{"formula": "FeFr₃F₆", "sg": "Fm3̄m", "xc": "r2SCAN+U", "m*_DOS (electrons) [m0]": 38, "effective conduction band density of states (300 K) [cm^-3]": 5.8e+21, "spacing of the two lowest conduction bands in the spin channel of the CBM [eV]": 0.00, "density of states effective mass of holes [m0]": 32, "effective density of states for holes at T = 300 K [cm^-3]": 4.5e+21, "spacing between the uppermost valence band and the next one of like spin [eV]": 0.00}
{"formula": "Ir₂Rh₂FeY₂B₄", "sg": "Fmmm", "xc": "r2SCAN", "Fe–B nearest-neighbor distance [angstrom]": 2.02, "Ir–B nearest-neighbor distance [angstrom]": 2.14, "Rh–B nearest-neighbor distance [angstrom]": 2.22, "Y–B nearest-neighbor distance [angstrom]": 2.96}
{"formula": "IrAgAc₂O₈", "sg": "P1̄", "xc": "r2SCAN", "calculated fundamental gap including spin–orbit effects [eV]": 0.00}
{"formula": "WRh₂Ba₃O₉", "sg": "P6₃/mmc", "xc": "r2SCAN", "energy above the hull (EAH) [meV/atom]": 0.0, "E_coh [eV atom⁻¹]": 5.72, "density [g/cm3]": 7.70, "ΔEf with SOC [eV atom⁻¹]": -2.346}